TASK predicts that a Si vacancy near the nitrided SiO2/4H-SiC interfaces on both polar faces (3.2 Å into the 4H-SiC from interface 1, the Si face, (0001), of 4H-SiC against nitrided SiO2, at a site bonded to 4 C) (remark: one site in one model; a metastable level in HSE06; the defect moves or rebonds away from this site; its rebonding leaves an atom further out short of a bond; the same calculation in HSE06 missed its lab check) has a thermodynamic transition level ε(+1/-1) relative to the 4H-SiC valence band maximum of 1.34 eV.